DFT results

hybrid DFT (HSE06) gives the $\mathrm{B_{i}}$ defect in Li$_{3}$BN$_{2}$ (space group P2$_{1}$/c) (remark: further charges may be stable) an ε(3+/+) − E$_{v}$ of 2.21 eV, an E$_{c}$ − ε(3+/+) of 2.50 eV, an ε(+/-) − E$_{v}$ of 2.97 eV, an E$_{c}$ − ε(+/-) of 1.73 eV, an ε(-/2-) − E$_{v}$ of 3.90 eV and an E$_{c}$ − ε(-/2-) of 0.80 eV.

hybrid DFT (HSE06) gives the $\mathrm{Cu_{i}}$ defect in a-ScO (atomic ratio Sc:O = 40:60) (site-averaged) (remark: this method failed its lab check; a learned potential made the glass) an ε(3+/2+) − E$_{v}$ of 0.99 eV and an E$_{c}$ − ε(3+/2+) of 4.50 eV.

r2SCAN with HSE06 band edges gives the $\mathrm{Ge_{Cd}}$ defect in wurtzite-derived CdGeN$_{2}$ (remark: further charges may be stable) an ε(2+/+) − E$_{v}$ of 2.19 eV.

DD-RSH-CAM gives Ca vacancy in BaCaMgSbP (space group Cmc21) an ε(2+/0) − E$_{v}$ of 0.28 eV, an E$_{c}$ − ε(2+/0) of 1.15 eV, an ε(0/2-) − E$_{v}$ of 0.33 eV and an E$_{c}$ − ε(0/2-) of 1.10 eV.

DD-RSH-CAM predicts that the $\mathrm{Va_{As}}$ defect in Cd$_{2}$SnSiAs$_{4}$ (space group I$\bar{4}$) has an ε(+/0) − E$_{v}$ of 0.59 eV, an E$_{c}$ − ε(+/0) of 0.39 eV, an ε(0/-) − E$_{v}$ of 0.70 eV and an E$_{c}$ − ε(0/-) of 0.28 eV.

hybrid DFT (HSE06) predicts that the $\mathrm{Va_{N}}$ defect in ZnWN$_{2}$ (space group P6$_{3}$/mmc) has an ε(+/0) − E$_{v}$ of 0.32 eV, an E$_{c}$ − ε(+/0) of 0.64 eV, an ε(0/-) − E$_{v}$ of 0.45 eV, an E$_{c}$ − ε(0/-) of 0.51 eV, an ε(-/2-) − E$_{v}$ of 0.91 eV and an E$_{c}$ − ε(-/2-) of 0.05 eV.

DD-RSH-CAM predicts that the $\mathrm{Va_{K}}$ defect in KBi$_{2}$CuS$_{4}$ (space group Cmc2$_{1}$) (remark: further charges may be stable) has an ε(0/-) − E$_{v}$ of 0.84 eV and an E$_{c}$ − ε(0/-) of 0.79 eV.

r2SCAN with HSE06 band edges predicts that the $\mathrm{H_{i}}$ defect in Ba$_{5}$Pt$_{2}$O$_{9}$ (space group P321) (remark: further charges may be stable) has an ε(+/-) − E$_{v}$ of 2.06 eV and an E$_{c}$ − ε(+/-) of 1.61 eV.

r2SCAN with HSE06 band edges gives vanadium on the magnesium site in MgZn$_{2}$(AsO$_{4}$)$_{2}$ (space group P2$_{1}$/c) (remark: further charges may be stable) an ε(0/2-) − E$_{v}$ of 4.58 eV and an E$_{c}$ − ε(0/2-) of 0.31 eV.

hybrid DFT (HSE06) predicts that the $\mathrm{Ag_{In}}$ defect in AgIn$_{2}$AsS$_{2}$ (space group I$\bar{4}$m2) has an ε(-/2-) − E$_{v}$ of 0.76 eV and an E$_{c}$ − ε(-/2-) of 0.04 eV.

r2SCAN+rVV10 with HSE06 band edges predicts that the $\mathrm{Te_{I}}$ defect in α-TiNI (space group Pmmn) has an ε(3+/2+) − E$_{v}$ of 0.04 eV.

DD-RSH-CAM gives the $\mathrm{Va_{N}}$ defect in MoN$_{2}$ (space group P6$_{3}$/mmc) an ε(+/0) − E$_{v}$ of 0.11 eV, an E$_{c}$ − ε(+/0) of 1.35 eV, an ε(0/-) − E$_{v}$ of 0.42 eV, an E$_{c}$ − ε(0/-) of 1.05 eV, an ε(-/2-) − E$_{v}$ of 1.18 eV and an E$_{c}$ − ε(-/2-) of 0.29 eV.

hybrid DFT (HSE06) predicts that O on P's site in CdSnSbP (space group Cc) has an ε(+/-) − E$_{v}$ of 0.41 eV and an E$_{c}$ − ε(+/-) of 0.18 eV.

hybrid DFT (HSE06) predicts that the $\mathrm{Pd_{Ti}}$ defect in a-TiO (atomic ratio Ti:O = 33.3:66.7) (site-averaged) (remark: this method failed its lab check; a learned potential made the glass) has an ε(-/2-) − E$_{v}$ of 2.05 eV, an E$_{c}$ − ε(-/2-) of 2.19 eV, an ε(2-/3-) − E$_{v}$ of 3.33 eV, an E$_{c}$ − ε(2-/3-) of 0.91 eV, an ε(3-/4-) − E$_{v}$ of 3.86 eV and an E$_{c}$ − ε(3-/4-) of 0.38 eV.

hybrid DFT (HSE06) gives Ga on Ge's site in GeSb2Te4 (space group R3m) (remark: further charges may be stable) an ε(+/-) − E$_{v}$ of 0.08 eV and an E$_{c}$ − ε(+/-) of 0.32 eV.

DD-RSH-CAM gives Cr on Ge's site in BaAg2GeSe4 (space group I222) (remark: further charges may be stable) an ε(-/2-) − E$_{v}$ of 0.59 eV and an E$_{c}$ − ε(-/2-) of 0.73 eV.

r2SCAN with HSE06 band edges gives the $\mathrm{C_{O}}$ defect in rock salt BaO (remark: further charges may be stable) an ε(4+/2+) − E$_{v}$ of 2.05 eV, an E$_{c}$ − ε(4+/2+) of 1.27 eV, an ε(2+/0) − E$_{v}$ of 2.20 eV and an E$_{c}$ − ε(2+/0) of 1.12 eV.

hybrid DFT (HSE06) predicts that the $\mathrm{Rh_{Hf}}$ defect in a-HfO (atomic ratio Hf:O = 33.3:66.7) (site-averaged) (remark: this method failed its lab check; a learned potential made the glass) has an ε(2-/3-) − E$_{v}$ of 3.98 eV, an E$_{c}$ − ε(2-/3-) of 1.67 eV, an ε(-/3-) − E$_{v}$ of 3.61 eV and an E$_{c}$ − ε(-/3-) of 2.04 eV.

r2SCAN with HSE06 band edges predicts that La on Ge's site in zinc-blende GeSi (space group F-43m) has an ε(+/0) − E$_{v}$ of 0.29 eV, an E$_{c}$ − ε(+/0) of 0.81 eV, an ε(0/-) − E$_{v}$ of 0.43 eV and an E$_{c}$ − ε(0/-) of 0.67 eV.

hybrid DFT (HSE06) gives the $\mathrm{Be_{B}}$ defect in Rb$_{2}$SbB$_{3}$O$_{8}$ (space group P2$_{1}$/c) (4e Wyckoff site, (x, y, z) = (0.1, 0.17, 0.71)) (remark: further charges may be stable) an ε(+/0) − E$_{v}$ of 0.55 eV and an E$_{c}$ − ε(+/0) of 5.12 eV.

r2SCAN with HSE06 band edges predicts that the $\mathrm{Se_{O}}$ defect in bixbyite In$_{2}$O$_{3}$ (space group Ia$\bar{3}$) (remark: further charges may be stable) has an ε(4+/2+) − E$_{v}$ of 1.10 eV, an E$_{c}$ − ε(4+/2+) of 1.49 eV, an ε(2+/0) − E$_{v}$ of 1.65 eV and an E$_{c}$ − ε(2+/0) of 0.95 eV.

hybrid DFT (HSE06) predicts that the $\mathrm{Te_{i}}$ defect in ordered BeTe$_{0.6}$Se$_{0.4}$ (space group I$\bar{4}$m2) has an ε(0/2-) − E$_{v}$ of 2.31 eV and an E$_{c}$ − ε(0/2-) of 0.34 eV.

DD-RSH-CAM gives the $\mathrm{As_{In}}$ defect in zinc blende InAs (space group F$\bar{4}$3m) (remark: further charges may be stable) an ε(2+/+) − E$_{v}$ of 0.32 eV and an E$_{c}$ − ε(2+/+) of 0.15 eV.

DD-RSH-CAM gives the $\mathrm{In_{Sn}}$ defect in α-SnSe an ε(+/0) − E$_{v}$ of 0.29 eV, an E$_{c}$ − ε(+/0) of 0.68 eV, an ε(0/-) − E$_{v}$ of 0.30 eV and an E$_{c}$ − ε(0/-) of 0.66 eV.

r2SCAN+rVV10 with HSE06 band edges predicts that the $\mathrm{Se_{i}}$ defect in ordered CdSe$_{0.25}$S$_{0.75}$ (space group R3m) has an ε(2+/+) − E$_{v}$ of 0.06 eV, an E$_{c}$ − ε(2+/+) of 1.66 eV, an ε(+/0) − E$_{v}$ of 0.21 eV and an E$_{c}$ − ε(+/0) of 1.50 eV.

r2SCAN with HSE06 band edges predicts that interstitial In in In3GaP4 (space group P-43m) has an ε(3+/2+) − E$_{v}$ of 0.35 eV, an E$_{c}$ − ε(3+/2+) of 1.22 eV, an ε(2+/+) − E$_{v}$ of 0.63 eV and an E$_{c}$ − ε(2+/+) of 0.94 eV.

r2SCAN with HSE06 band edges predicts that the $\mathrm{Va_{Y}}$ defect in YOF (space group Pnma) (remark: further charges may be stable) has an ε(2-/3-) − E$_{v}$ of 2.15 eV and an E$_{c}$ − ε(2-/3-) of 4.51 eV.

DD-RSH-CAM predicts that the $\mathrm{Ni_{Sn}}$ defect in Ag$_{2}$CdSnSeS$_{3}$ (space group Cm) has an ε(-/2-) − E$_{v}$ of 0.75 eV and an E$_{c}$ − ε(-/2-) of 0.74 eV.

r2SCAN with HSE06 band edges predicts that the $\mathrm{W_{Lu}}$ defect in Lu$_{2}$WO$_{6}$ (space group P2$_{1}$2$_{1}$2$_{1}$) (4a (0.01, 0.1, 0.47)) (remark: further charges may be stable) has an ε(3+/2+) − E$_{v}$ of 3.36 eV, an E$_{c}$ − ε(3+/2+) of 1.60 eV, an ε(2+/+) − E$_{v}$ of 3.67 eV, an E$_{c}$ − ε(2+/+) of 1.29 eV, an ε(+/0) − E$_{v}$ of 3.91 eV and an E$_{c}$ − ε(+/0) of 1.06 eV.

DD-RSH-CAM gives the $\mathrm{Va_{O}}$ defect in GaNbO$_{4}$ (space group C2/m) (4i Wyckoff site with reduced coordinates (0.14, 0, 0.02)) an ε(-/2-) − E$_{v}$ of 5.61 eV and an E$_{c}$ − ε(-/2-) of 0.89 eV.

DFT (r2SCAN) predicts that the $\mathrm{Ge_{C}}$–$\mathrm{As_{C}}$ complex in cubic diamond (C) has an ε(+/0) − E$_{v}$ of 4.12 eV.

hybrid DFT (HSE06) predicts that N on Te's site in BaYCuTe2Se (space group Cmcm) (remark: further charges may be stable) has an ε(0/-) − E$_{v}$ of 0.11 eV and an E$_{c}$ − ε(0/-) of 1.17 eV.